Computed values

InGaS2 [P63mc] by PBE+D3(BJ) → compression modulus 33 GPa
ZrSi2O6 [C222], pressure: 2 GPa by DFT (LDA) (remark: doubtful) → harmonic mean of the directional hole effective masses 1.820 m_e
Ga5AlSb6 [P3m1], +1.5% biaxial strain parallel to (11-20) by PET-OMAD-S+D3(BJ) (machine-learned potential) → atomic volume 28.2 Å³/atom
InGa4As5 [I-4] by DFT (r2SCAN) → transverse wave speed cT in a polycrystalline solid 2.836 km s⁻¹, Debye temperature from elastic constants 325.7 K